First-principles data

LAK on r2SCAN geometries gives an In atom (bonded to 5 O at 2.07 to 2.25 Å) in a-InGaZnO₄ (defect-free, quenched sample 8) (remark: such values missed their lab check, which had only other elements; a learned potential made the glass) a ¹¹⁵In quadrupole coupling C_Q (eQV_zz/h) of -211 MHz.